Calculated properties

We ran r2SCAN+rVV10 on the etch step (*O)2SiF2 + HF(g) + HF(g) → (*O)SiF3 + *OH + HF(g) (HF breaking the Si-O back bond, with a second HF as the proton's relay) on α-quartz SiO2(0001) with 9.7 F per nm² (1.44 nm² cell) (remark: not checked against measurements) and found that its co-adsorption energy of both molecules before reaction (negative if bound) is -0.64 eV, its reaction energy (from the separated reactants to the separated products) is -0.11 eV, its reaction energy (from the separated reactants to the separated products, at the best site found) is -0.44 eV and its reaction energy (from the separated reactants to the adsorbed products, before desorption) is -0.47 eV.